Simulation summary

Calculations on a pair made of a magnesium atom occupying a gallium lattice site and a zinc atom occupying a gallium lattice site in wurtzite gallium(III) nitride (charge 0, spin 1, about Cs symmetry, nucleus: Ga with 4 N at 1.93 to 1.95 Å, 3.76 Å from the atom with the most spin, mean of 2 alike) with DD-PBE0 on HSE06 geometries (remark: probably depends on the cell's size) yield a quadrupole coupling eQVzz/h of ⁶⁹Ga of -5.37 MHz and a net spin on the atom (in its Voronoi cell) of -0.002 electrons.